DFT results

According to LDA, Ir$_{7}$Sn (space group Fm$\bar{3}$m) (remark: doubtful) has a N(E) within ~0.2 eV of E$_{F}$ of 0.758 states/eV per atom.